DFT results

Q: What does r2SCAN give for CuScSnTe2Se (space group Cmcm)?
A: The 5p orbital population per Sn atom (occupied states) is 1.7, the 5s orbital population per Te atom (occupied states) is 1.8, the occupied Te 5s band center relative to the valence band maximum is -11.14 eV, the 5p orbital population per Te atom (occupied states) is 4.6, the occupied Te 5p band center relative to the valence band maximum is -2.54 eV and the 4p orbital population per Se atom (occupied states) is 4.8.

Task: estimate the r2SCAN result for FeCo2InN (space group P4/mmm).
Answer: μ_Fe 2.19 Bohr magnetons, μ_Co 1.04 Bohr magnetons, μ_In -0.07 Bohr magnetons and μ_N 0.11 Bohr magnetons